First-principles data

When the etch step (*O)3SiF + CF3(g) → (*O)2SiF• + *OCF3 (CF3• breaking the Si-O back bond, from the O side) on α-cristobalite SiO2(101) with an F coverage of 4.9 nm⁻² (surface unit cell of 1.63 nm²) is calculated with ωB97M-V//r²SCAN+rVV10 (remark: not checked against measurements; other bonds change too), the ΔE from the separated reactants to the product is 0.59 eV.